{"formula": "Ba5As2OSe", "sg": "#123", "case": "same cell size and shape as Ba5Sb2OSe", "xc": "DFT (PBEsol)", "G_VRH [GPa]": 19.70, "Young's modulus E in the Hill approximation [GPa]": 48.30, "elastic modulus C11 [GPa]": 65.88, "elastic modulus C12 [GPa]": 10.44, "elastic modulus C13 [GPa]": 14.99}
{"formula": "Ti6CSe2", "sg": "C2/m", "case": "-2.4% biaxial strain in the (001) plane", "xc": "rMS-RPBEl", "density of states within about 0.2 eV of the Fermi energy [states/eV per atom]": 0.618}